DFT results

Fe2NiPd (Pmma, no. 51) | r2SCAN meta-GGA | largest atomic magnetic moment: 3.04 Bohr magnetons | magnetic polarization J: 1.59 T | abs((N_↑ − N_↓)/(N_↑ + N_↓)) at EF: 69 % | energy of the lowest non-ferromagnetic order relative to the ferromagnetic state: 23.8 meV per magnetic atom
Sr2MgOsSi2 (P4/nmm, no. 129) | DFT (PBEsol) | theoretical density: 5.28 g/cm^3 | energy relative to competing phases: 19 meV atom⁻¹ | density of states at the Fermi level: 0.22 per eV per atom
SbAsS3 (P21/c, no. 14) | HSE06 hybrid DFT | calculated bandgap: 2.46 eV [expt.: SbAsS3 (amorphous): optical gap = 1.87 eV (film, 298 K, indirect allowed Tauc fit, after 532 nm laser illumination, optical transmission)]
NiPbBi2 (Pnma, no. 62) | DFT (PBEsol) | volume per atom: 25.4 Å^3/atom
Li4MgSiTe4I2 (C222, no. 21) | derived from HSE06, and from the study of doping limits (r2SCAN+rVV10, against HSE06's band edges) | separation of the n-type and p-type Fermi-level pinning energies: 0.86 eV
HfSe2I2 (C2/m) | r2SCAN+rVV10 | E_form: -0.96 eV atom⁻¹
Li4ZnGa2SnO8 (P43212, no. 96), H_i defect | the study of a defect in HSE06 (with r2SCAN+rVV10's lattice and size correction) | HSE06 ΔE_form(H_i, q = +1) at the top of the valence band with the chemical potential taken from H2 gas: -2.06 eV
HgCd(OH)2F2 (P21, no. 4) | HSE06+D3 | calculated direct band gap: 2.97 eV | calculated electronic band gap Eg with SOC included: 2.62 eV | theoretical density: 6.79 g/cm^3 | energy relative to competing phases: 12 meV atom⁻¹